Calculated properties

## InB4P5 (Imm2, no. 44), cadmium dopant on an indium site (Cd_In), on 1 of 5 sublattice sites
OFR2 results
density of states N(E) averaged over approximately E_F ± 0.4 eV: 0.090 states/eV per atom

## In4AlP3As2 (Cm, no. 8), selenium dopant on an arsenic site (Se_As), on 1 of 6 sublattice sites
PBEsol results
calculated widest gap in the density of states around E_F: 0.376 eV
calculated gap between the highest occupied and lowest unoccupied levels: 0.000 eV

## Cd4ZnS4Te (Cm, no. 8), neutral sulfur-site vacancy (V_S) (site 4 of 4), 30-atom simulation cell
HSE06 results
remark: doubtful
calculated widest gap in the density of states around E_F: 0.503 eV

## Fe11Si5 (Pm-3m), Sb substituting for Si (site 2 of 3), 1 in 10
PBEsol results
density of states N(E) averaged over approximately E_F ± 0.4 eV: 0.807 states/eV per atom
total magnetic moment per cell: 25.67 Bohr magnetons
largest on-site spin moment: 2.619 Bohr magnetons

## CuRhSiS4 (Imma, no. 74), iridium dopant on a rhodium site (Ir_Rh), on 1 of 4 sublattice sites
PBEsol results
ΔE_sub: 0.3 eV

## VTe2 (P-3m1)
HSE06 results
density of states N(E) averaged over approximately E_F ± 0.4 eV: 0.406 states/eV per atom
near-E_F spin polarization: 39.68 %
largest on-site spin moment: 1.933 Bohr magnetons

## HfZr4Se7Te3 (P3m1, no. 156), neutral selenium-site vacancy (V_Se) (site 2 of 7), relative to the pure elements, supercell of 45 atoms
r2SCAN+D3(BJ) results
formation enthalpy: 4.1 eV

## HfTa3C2 (P-3m1, no. 164), scandium dopant on a hafnium site (Sc_Hf), on 1 of 6 sublattice sites
HSE06 results
density of states N(E) averaged over approximately E_F ± 0.4 eV: 0.381 states/eV per atom

## D03 Ta3W(110) surface (Fm-3m, no. 225), t_film = 4.6 Å
EAM (force field) results
surface energy per unit area: 2.1 J/m^2

## Ge2Si (P1, no. 1), bismuth dopant on a germanium site (Bi_Ge) (site 2 of 8), on 1 of 16 sublattice sites
LDA results
remark: doubtful: it includes the strain energy of another functional's geometry
ΔE_sub: 1.3 eV

## Ru3CuAl2 (P-3m1)
SevenNet-0 (machine-learned potential) results
elastic constant C44: 46.29 GPa
ν_H: 0.373
speed of sound (longitudinal, polycrystalline): 5.478 km/s
shear sound speed (polycrystalline): 2.462 km/s
θ_D^el: 346.0 K

## IrRhNi2Al4, film, in (11-20) orientation,, ≈8-Å-thick layer, film plane {110} in the underlying cubic frame, outermost Al exchanged for Co
N12 results
magnetic moment: 0.5 μB per atom

## ZrMoN2 (Pnma, no. 62), oxygen dopant on a nitrogen site (O_N) (next to 3 Mo and 3 Zr), on 1 of 16 sublattice sites
LDA results
density of states N(E) averaged over approximately E_F ± 0.4 eV: 0.318 states/eV per atom

## In3Se2 (Fdd2)
PBEsol results
density of states N(E) averaged over approximately E_F ± 0.2 eV: 0.200 states/eV per atom
VRH shear modulus G: 14.53 GPa
Young's modulus E in the Hill approximation: 38.88 GPa
ν_H: 0.338
speed of sound (longitudinal, polycrystalline): 2.988 km/s
shear sound speed (polycrystalline): 1.477 km/s

## MoIr5(010) surface (C2/m, no. 12), t_film = 5.8 Å
r2SCAN results
surface energy per unit area: 3.3 J/m^2

## PrAu2In (Fm-3m), (110) surface, 5.0 Å film
r2SCAN results
density of states N(E) averaged over approximately E_F ± 0.2 eV: 1.075 states/eV per atom
near-E_F spin polarization: 60.41 %
largest on-site spin moment: 2.242 Bohr magnetons

## Zr2PdH2(100) surface (I4/mmm, no. 139), t_film = 9.5 Å
HSE06 results
WF: 3.7 eV

## wolframite-type scandium orthoniobate (P2/c, no. 13), silver dopant on a scandium site (Ag_Sc), on 1 of 4 sublattice sites
SevenNet-0 (machine-learned potential) results
ΔE_sub: 10.4 eV

## La3As2S (P-3m1, no. 164)
PET-MAD-S 1.6 (machine-learned potential) results
V/N: 28 Å³ per atom

## tau-Co23B6, antimony dopant on a cobalt site (Sb_Co) (next to 3 B), on 1 of 23 sublattice sites
r2SCAN+rVV10 results
remark: doubtful: it includes the strain energy of another functional's geometry
ΔE_sub: 2.6 eV

## Si5GeSn4 (Imm2, no. 44), neutral tin-site vacancy (V_Sn) (site 3 of 4), 30-atom simulation cell
r2SCAN results
avg. 1NN radial relaxation around the defect (+ outward, − inward): -0.209 Å
maximum atomic displacement in the host lattice: 0.322 Å

## Rb4IrO4 (C2/m, no. 12), neutral iridium-site vacancy (V_Ir), 36-atom simulation cell
r2SCANh results
remark: doubtful: the moment doesn't fit the electron count, so bands are partly filled on this k-mesh
calculated widest gap in the density of states around E_F: 0.563 eV
calculated gap between the highest occupied and lowest unoccupied levels: 0.000 eV
total magnetic moment per cell: 12.75 Bohr magnetons
largest on-site spin moment: 1.391 Bohr magnetons

## CdPSe2S (C2/m, no. 12)
LDA results
calculated minimum vertical band gap: 1.601 eV

## ScTaFe4 (F-43m), neutral N interstitial, 24-atom cell
HSE06 results
density of states N(E) averaged over approximately E_F ± 0.4 eV: 0.371 states/eV per atom
near-E_F spin polarization: 19.65 %
total magnetic moment per cell: 33.27 Bohr magnetons
largest on-site spin moment: 2.951 Bohr magnetons

## InGaSb2(110) surface (I-42d, no. 122), t_film = 8.9 Å
HSE03 results
calculated bandgap energy: 1.1 eV
expt.: bulk Ga0.5In0.5Sb (alloy, F-43m): band gap 0.34 eV

## TiSi4C5 (I-4), neutral Ti vacancy, 40-atom cell
DD-RSH-CAM results
remark: doubtful: the moment doesn't fit the electron count, so bands are partly filled on this k-mesh
calculated widest gap in the density of states around E_F: 0.980 eV
calculated gap between the highest occupied and lowest unoccupied levels: 0.000 eV
total magnetic moment per cell: 2.254 Bohr magnetons
largest on-site spin moment: 0.260 Bohr magnetons

## CsGaSe2 (C2), neutral Se vacancy (4-fold site), 32-atom cell, from the pure elements
r2SCAN+rVV10 results
remark: doubtful: it includes the strain energy of another functional's geometry
formation enthalpy: 2.6 eV

## La2PAs (P4/mmm), neutral As vacancy, 32-atom cell
vdW-DF2 results
density of states N(E) averaged over approximately E_F ± 0.4 eV: 0.287 states/eV per atom

## In5N2P3 (Cm, no. 8)
PBEsol results
formation energy per atom: 0.0 eV/atom

## Ag3Te(100) surface (I4/mmm, no. 139), t_film = 8.5 Å
PBEsol results
WF: 4.4 eV

## Nb3HfV2GeSi2 (Amm2, no. 38)
PBEsol results
V/N: 16 Å³ per atom

## CuRuBr6 (C2/m), sheet, 2 layers
r2SCAN+D3(BJ) results
remark: doubtful
cleaving energy: 0.3 J/m^2